Computed values

[HSE06 hybrid DFT] ZnTe (F-43m), interstitial Mn: distance from the Mn atom to its nearest neighbour, Zn (charge +2) = 2.80 Å